Simulation summary

At the r2SCAN+rVV10 level, MoCl5 adsorption on isolated single-layer h-BN without a substrate (not dissociated, surface concentration 0.74E14 cm-2) shows a shortest nonbonded distance from Cl of the adsorbed species to B of the substrate surface of 3.40 angstrom and a largest change in d(Mo–Cl) from the free to the adsorbed molecule of 0.061 angstrom.